Calculated properties

Cd$_{2}$HgS$_{4}$Zn (Pmm2, No. 25) / OFR2 / CBM effective mass: 0.11 m₀
titanium orthosilicate (TiSiO$_{4}$) (I$\bar{4}$, No. 82) / r2SCAN (remark: doubtful) / CBM effective mass: 3.85 m₀
RbKBi2F8 (rubidium potassium bismuth fluoride) (C2/m) / PBEsol (remark: doubtful) / CBM effective mass: 1.29 m₀
KLaO$_{2}$ (P6$_{3}$/mmc, No. 194) / HSE06 (remark: doubtful) / CBM effective mass: 0.50 m₀